Formula, System, Theory, Remark, Activation energy from the adsorbed reactant [eV]
reaction Mo((CH3)3CN)2(N(CH3)2)2* → Mo((CH3)3CN)2(CH3NCH2)(N(CH3)2)* + H* on Mo(110) precovered with 9.1 NH per nm², surface cell area 1.75 nm², optB88-vdW//rev-vdW-DF2, "the same calculation in rev-vdW-DF2 missed its lab check on clean surfaces' barriers; it may split as it lands; the layer rearranges into a higher form than its reference, and a lower one may exist", 1.13